crystal  case  functional  remark  maximum zone-center phonon frequency (no LO-TO splitting) [cm^-1]
I-AuBr  +2% biaxial strain in the (110) plane  PBE+D3(BJ)  without LO-TO splitting  234